First-principles data

- CrB-type VB [Cmcm]: RPBE//rev-vdW-DF2 (remark: not checked against measurements) formation energy from the elements -0.84 eV per atom; vs measured: formation enthalpy = -138.49 kJ/mol (298 K)